| Formula | Symmetry | Case | Method | Remark | Result |
|---|---|---|---|---|---|
| anticotunnite Mg2Si | - | N_i | DFT-r2SCAN | - | binding energy of one added N atom 0.74 eV; volume that one added N atom takes up 5.0 Å³; change of the cell's net moment with one N atom added 0.00 μB |
| PS2Sc3 | Immm, orthorhombic | N_i | DFT-r2SCAN | - | binding energy of one added N atom -0.48 eV; volume that one added N atom takes up 11.5 Å³; change of the cell's net moment with one N atom added 0.00 μB |
| strontium zirconium oxide (Sr4Zr4O11) | Pm, monoclinic | N_i | DFT-r2SCAN | - | binding energy of one added N atom 3.98 eV; volume that one added N atom takes up 2.5 Å³; change of the cell's net moment with one N atom added 1 μB |
| PrMg5 | P6/mmm | interstitial N | DFT-r2SCAN | 4f moments left out | binding energy of one added N atom 1.57 eV; volume that one added N atom takes up 1.0 Å³; change of the cell's net moment with one N atom added 0.00 μB |
| zirconium titanium nitride (Zr2TiN) | Immm, orthorhombic | N_i | DFT-r2SCAN | - | binding energy of one added N atom 3.85 eV; volume that one added N atom takes up 0.9 Å³; change of the cell's net moment with one N atom added 0.00 μB |
| ordered Hf0.5Ti2.5C2 | C2/m, monoclinic | N_i | DFT-r2SCAN | - | binding energy of one added N atom 4.59 eV; volume that one added N atom takes up -1.3 Å³; change of the cell's net moment with one N atom added 0.00 μB |
| ordered Hf0.75Zr0.25N | P6_3/mmc, hexagonal | N_i | DFT-r2SCAN | - | binding energy of one added N atom -1.71 eV; volume that one added N atom takes up 12.4 Å³; change of the cell's net moment with one N atom added 0.00 μB |
| Sc3Zr5N8 | R-3m | interstitial N | DFT-r2SCAN | - | binding energy of one added N atom -2.88 eV; volume that one added N atom takes up 13.3 Å³; change of the cell's net moment with one N atom added 0.00 μB |
| L12 GeNi3 | - | N_i | DFT-r2SCAN | - | binding energy of one added N atom -1.42 eV; volume that one added N atom takes up 9.9 Å³; change of the cell's net moment with one N atom added -1.53 μB |
| platinum boride (PtB) | R-3m, rhombohedral | N_i | DFT-r2SCAN | with the framework broken | binding energy of one added N atom -1.35 eV |
| ordered ZnTe0.75Se0.25 | P-43m, cubic | N_i | r2SCAN+rVV10 | - | binding energy of one added N atom -3.16 eV; volume that one added N atom takes up 9.3 Å³; change of the cell's net moment with one N atom added 1 μB |
| Fe4Al3 | I4/mmm | interstitial N | DFT-r2SCAN | - | binding energy of one added N atom -0.11 eV; volume that one added N atom takes up 7.9 Å³; change of the cell's net moment with one N atom added 0.42 μB |
| Zr4SiN2 | Cmcm | interstitial N | DFT-r2SCAN | - | binding energy of one added N atom 1.75 eV; volume that one added N atom takes up 3.1 Å³; change of the cell's net moment with one N atom added 0.00 μB |
| intermetallic HfNbCu | P4/nmm, tetragonal | N_i | DFT-r2SCAN | - | binding energy of one added N atom 2.80 eV; volume that one added N atom takes up 7.8 Å³; change of the cell's net moment with one N atom added 0.00 μB |
| intermetallic MnNi15Zn4 | P4/mmm, tetragonal | N_i | DFT-r2SCAN | - | binding energy of one added N atom 0.39 eV; volume that one added N atom takes up 6.9 Å³; change of the cell's net moment with one N atom added -2.75 μB |
| intermetallic SrLaGa4 | P6/mmm, hexagonal | N_i | DFT-r2SCAN | - | binding energy of one added N atom 0.35 eV; volume that one added N atom takes up 4.3 Å³; change of the cell's net moment with one N atom added 0.00 μB |
| ScMgAl2 | P4/mmm | interstitial N | DFT-r2SCAN | - | binding energy of one added N atom 1.90 eV; volume that one added N atom takes up 2.7 Å³; change of the cell's net moment with one N atom added 0.00 μB |
| intermetallic Fe7Ni2 | P-3m1, trigonal | N_i | DFT-r2SCAN | - | binding energy of one added N atom -0.77 eV; volume that one added N atom takes up 7.7 Å³; change of the cell's net moment with one N atom added -0.86 μB |
| Ni6SiB2 | Immm | interstitial N | DFT-r2SCAN | - | binding energy of one added N atom -2.09 eV; volume that one added N atom takes up 7.9 Å³; change of the cell's net moment with one N atom added 0.00 μB |
| titanium nitride (Ti6N) | P-31m, trigonal | N_i | DFT-r2SCAN | - | binding energy of one added N atom 4.28 eV; volume that one added N atom takes up 2.9 Å³; change of the cell's net moment with one N atom added 0.00 μB |
| BNZr2 | Cmcm, orthorhombic | N_i | DFT-r2SCAN | - | binding energy of one added N atom 2.17 eV; volume that one added N atom takes up 4.1 Å³; change of the cell's net moment with one N atom added 0.00 μB |
| iron germanide (Fe5Ge) | P-3m1, trigonal | N_i | DFT-r2SCAN | - | binding energy of one added N atom -0.61 eV; volume that one added N atom takes up 5.3 Å³; change of the cell's net moment with one N atom added -1.06 μB |
| Hf5Ge4 | Pnma | interstitial N | DFT-r2SCAN | - | binding energy of one added N atom 0.51 eV; volume that one added N atom takes up 8.6 Å³; change of the cell's net moment with one N atom added 0.00 μB |
| ordered Hf0.5Ti0.5Pd3 | P6_3/mmc, hexagonal | N_i | DFT-r2SCAN | - | binding energy of one added N atom -0.93 eV; volume that one added N atom takes up 9.6 Å³; change of the cell's net moment with one N atom added 0.00 μB |
| intermetallic Ti2WPd | P4/mmm, tetragonal | N_i | DFT-r2SCAN | - | binding energy of one added N atom 1.91 eV; volume that one added N atom takes up 7.7 Å³; change of the cell's net moment with one N atom added 0.00 μB |
| Cd2SSe2Zn | Cmc2_1, orthorhombic | N_i | r2SCAN+rVV10 | - | binding energy of one added N atom -3.15 eV; volume that one added N atom takes up 10.4 Å³; change of the cell's net moment with one N atom added 1 μB |
| Hf2Ti3N4 | P-3m1 | interstitial N | DFT-r2SCAN | - | binding energy of one added N atom 2.92 eV; volume that one added N atom takes up 1.9 Å³; change of the cell's net moment with one N atom added 0.00 μB |
| aluminum nitride (AlN) | - | N_i | DFT-r2SCAN | - | binding energy of one added N atom -4.82 eV; volume that one added N atom takes up 10.7 Å³; change of the cell's net moment with one N atom added 1 μB |
| AgIn3P2Te2 | P-4m2, tetragonal | N_i | r2SCAN+rVV10 | - | binding energy of one added N atom -1.82 eV; volume that one added N atom takes up 11.0 Å³; change of the cell's net moment with one N atom added 1 μB |
| intermetallic ZrNbCu | P4/nmm, tetragonal | N_i | DFT-r2SCAN | - | binding energy of one added N atom 2.93 eV; volume that one added N atom takes up 8.0 Å³; change of the cell's net moment with one N atom added 0.00 μB |
| tantalum telluride (TaTe4) | P4/ncc, tetragonal | N_i | r2SCAN+rVV10 | - | binding energy of one added N atom -1.14 eV; volume that one added N atom takes up 3.6 Å³; change of the cell's net moment with one N atom added 0.00 μB |
| BiGe5La8 | I-4, tetragonal | N_i | DFT-r2SCAN | - | binding energy of one added N atom 1.29 eV; volume that one added N atom takes up 10.0 Å³; change of the cell's net moment with one N atom added 1.67 μB |